1. As1 In1 Se1 in C2/m: r²SCAN+rVV10 net spin moment 0.0 μB per atom
2. Be2 Mg1 Se3 in Cmc21: hybrid DFT (HSE06) net spin moment 0.0 μB per atom
3. Rb2K12Se7 in P-6: DFT (r2SCAN) net spin moment 0.0 μB per atom
4. spinel Sn3N4 in Fd-3m: r²SCANh net spin moment 0.0 μB per atom
5. Sb1 Te2 Y3 in Immm: r²SCAN+rVV10 net spin moment 0.0 μB per atom
6. Mo1 O4 Sc1 in Pbcn: r²SCAN0 (remark: the magnetic order is undecided) net spin moment 0.0 μB per atom
7. CaLaMnTaO6 in Pc: r²SCAN+U net spin moment 0.0 μB per atom
8. Li1 Se4 Ta2 in Pnnm: r²SCAN+rVV10 net spin moment 0.0 μB per atom
9. Li1 Mn1 O4 Ti1 in C2/c: DFT (r2SCAN) net spin moment 0.0 μB per atom
10. Au9 Pr1 Zn3 in C2/m: DFT (r2SCAN) (remark: 4f moments left out) net spin moment 0.0 μB per atom
11. Al1 Ge1 O5 Y1 in Pbam: DFT (r2SCAN) net spin moment 0.0 μB per atom
12. BaGdMo2N5 in P4/mmm: DFT (r2SCAN) (remark: the magnetic order is undecided) net spin moment 0.7 μB per atom
13. Ag5 Cl12 In2 in C2/m: HSEsol net spin moment 0.0 μB per atom
14. Sb1 Sc5 Te5 in C2/m: r²SCAN+rVV10 net spin moment 0.0 μB per atom
15. O4 Ti1 Zn2 in P4322: DFT (r2SCAN) net spin moment 0.0 μB per atom
16. Fe3Al8 in C2/c: r²SCAN+rVV10 net spin moment 0.0 μB per atom